First-principles data

| formula | symmetry | functional | remark | hole effective mass m$_{h}$* harmonically averaged over directions [m_0] |
|---|---|---|---|---|
| KLaInTaO6 | P4mm | r²SCAN+rVV10 | doubtful | 1.474 |